Calculated properties

Sn4SiS4Se6 (P3m1) was studied in rVV10, where its compression modulus equals 36 GPa.

Cu2ZnSiSSe3 (Cm) was studied in PET-OMat-S+D3(BJ) (machine-learned potential), where its mean atomic volume equals 20.0 Å^3/atom.